Computed values

BiAgSrBa in No. 216 (under 4 GPa pressure) was studied in BLYP (remark: without LO-TO splitting), where its highest phonon wavenumber at q = 0 (without LO–TO splitting) equals 103 1/cm. Within r2SCAN, AlInP2 in No. 115 (+3% equibiaxial strain in (100)) is found to have a strain energy per atom of 20.04 meV per atom and a half-trace of the in-plane stress tensor (compression negative) of 4.521 GPa.